Within r2SCAN, the (11-22) surface of Ca4Mg3H14 [P-62m] is found to have a surface energy of 0.69 J/m2.

Within r2SCAN, the (170) surface plane of FeTaB3 [Cmcm, orthorhombic] is found to have a surface energy of 2.31 J/m2.

The (111) surface plane of Si3As4 [P-43m, cubic] was studied in r2SCAN (remark: may be polar), where its surface energy equals 0.80 J/m2.

The (103) surface plane of BeZnGe2N4 [I-42m, tetragonal] was studied in r2SCAN, where its surface energy equals 2.28 J/m2.

The (100) surface plane of defect chalcopyrite mercury gallium selenide [I-4, tetragonal] was studied in r²SCAN+rVV10, where its surface energy equals 0.55 J/m2.

The (110) surface plane of GaCuSeS [Cc, monoclinic] was studied in r2SCAN, where its surface energy equals 0.50 J/m2.

Within r2SCAN, the (110) surface of Ca3SbN [Pm-3m] is found to have a surface energy of 1.01 J/m2.

The (105) surface plane of Fe2ScSi2 [I4/mmm, tetragonal] was studied in r2SCAN, where its surface energy equals 1.90 J/m2.

Within r²SCAN+rVV10, the (010) surface plane of Mg4TeSe3 [Pmn21, orthorhombic] is found to have a surface energy of 0.53 J/m2.

Within r²SCAN+rVV10, the (11-1) surface plane of HgAg2SiTe3Se [Cm, monoclinic] is found to have a surface energy of 0.38 J/m2.

Within r2SCAN, the (01-15) surface plane of FeCuO3 [R-3, rhombohedral] is found to have a surface energy of 1.09 J/m2.

The (010) surface of Ba4BiInO8 [Cmmm] was studied in r2SCAN, where its surface energy equals 0.62 J/m2.